| compound | space group | theory | remark | energy of mixing from Lu6AsS4 and Lu6PS4 in the Cmcm structure [meV/atom] |
|---|---|---|---|---|
| As1 Lu12 P1 S8 | Amm2, no. 38 | DFT (PBEsol) | doubtful: the cell and its end members may not have kept one structure | 0.269 |